Computed values

B1 CdO
functional: PBE
Voigt–Reuss–Hill shear modulus: 45.84 GPa
Young's modulus E in the Hill approximation: 123.2 GPa
second-order elastic constant C<sub>11</sub>: 192.2 GPa
second-order elastic constant C<sub>12</sub>: 101.8 GPa
second-order elastic constant C<sub>44</sub>: 46.28 GPa
VRH Poisson's ratio: 0.344

CdZn<sub>2</sub>Se<sub>2</sub>Te in P3m1, No. 156
functional: Stillinger-Weber (force field)
Voigt–Reuss–Hill shear modulus: 28.15 GPa
Young's modulus E in the Hill approximation: 73.43 GPa
second-order elastic constant C<sub>11</sub>: 111.4 GPa
second-order elastic constant C<sub>12</sub>: 47.18 GPa
second-order elastic constant C<sub>13</sub>: 38.05 GPa
second-order elastic constant C<sub>33</sub>: 96.37 GPa

Mo<sub>3</sub>Ag in Pm-3m, No. 221
functional: PET-OMAD-S (machine-learned potential)
Voigt–Reuss–Hill shear modulus: 80.23 GPa
Young's modulus E in the Hill approximation: 215.7 GPa
second-order elastic constant C<sub>11</sub>: 283.0 GPa
second-order elastic constant C<sub>12</sub>: 205.1 GPa
second-order elastic constant C<sub>44</sub>: 129.6 GPa
VRH Poisson's ratio: 0.344

Sr<sub>3</sub>SnTe<sub>4</sub> in Pm-3m, No. 221
functional: PET-OMAD-S (machine-learned potential)
Voigt–Reuss–Hill shear modulus: 21.00 GPa
Young's modulus E in the Hill approximation: 52.95 GPa
maximum phonon frequency at Γ (simulation cell): 138.9 cm-1
VRH Poisson's ratio: 0.261
isotropic aggregate V<sub>P</sub>: 3.492 km/s
aggregate shear-wave velocity V<sub>S</sub>: 1.987 km/s